DFT results

[r²SCAN] Co2GeSe3 (space group P2_1, No. 4): magnetic moment = 0.00 μB/atom
[r²SCAN] NaBSe2 (space group C2/m): shear modulus = 6 GPa, Young's modulus = 15 GPa
[evGW0] LiCaN (space group Cmcm, No. 63): calculated band gap = 1.49 eV
[r2SCAN+rVV10] LuF3 (lutetium fluoride) (space group R-3c, No. 167): magnetic moment = 0.00 μB/atom
[r²SCAN] Na2LiAlF6 (space group P2_1/c, No. 14): bulk modulus = 66 GPa
[r²SCAN] Hf3Ti5Al4 (space group P-3m1, No. 164): magnetic moment = 0.00 μB/atom
[PBE] BaSO4 (barium sulfate) (space group Cmcm, No. 63): magnetic moment = 0.00 μB/atom
[r²SCAN] stannite-type silver zinc tin sulfide, treated as non-magnetic: density = 4.78 g/cm³, cohesive energy = 3.27 eV/atom [experiment: Ag2ZnSnS4 (pirquitasite, I-4): density = 4.822 g/cm³ (X-ray density, natural mineral)]
[r²SCAN] ZrNi2Al3 (space group P6/mmm, No. 191): volume = 14.6 Å³/atom
[r2SCAN+rVV10] CsAg5TeS2 (space group P4/mmm, No. 123): shear modulus = 17 GPa, Young's modulus = 44 GPa
[r2SCAN+rVV10] MnFeAu2 (space group Fm-3m): density = 13.37 g/cm³, energy above competing phases = 148 meV/atom, cohesive energy = 4.08 eV/atom, states at Fermi level = 0.60 per eV per atom
[PBE] VB (space group Pnma): magnetic moment = 0.00 μB/atom